[PET-MAD-S 1.6 (machine-learned potential)] AlCaLiP2 (Pmmm, orthorhombic), -0.75% (001) biaxial strain: energy relative to the unstrained cell = 0.494 meV/atom, mean in-plane stress, positive in tension = -0.445 GPa
[PBEsol] ordered GaP0.75As0.25 (Amm2, orthorhombic): lattice constant a = 3.886 Å, lattice constant b = 7.769 Å, lattice constant c = 10.98 Å, density = 4.477 g/cm³, mean distance to the nearest neighbour = 2.365 Å
[SevenNet-0 (machine-learned potential)] NbO5Ta (P2/m, monoclinic), (100)-plane biaxial strain: +1%, cell clamped out of plane: energy relative to the unstrained cell = 3.050 meV/atom, mean in-plane stress, positive in tension = 3.773 GPa
[LAK] ordered Si2.5Ge0.5C2 (R3m, rhombohedral) (remark: doubtful: it includes the strain energy of another functional's geometry): energy of formation = 0.06 eV/atom